Calculated properties

Task: estimate the transition-state theory on ωB97M-V//PBE0-D3(BJ) result for the gas-phase reaction Ti(OMe)4 → TiH(OMe)3 + HCHO (remark: not checked against measurements; the saddle lies below the separated products).
Answer: log10 of the high-pressure rate constant in s⁻¹ (200 °C) -12.1, log10 of the high-pressure rate constant in s⁻¹ (300 °C) -7.5 and log10 of the high-pressure rate constant in s⁻¹ (400 °C) -4.3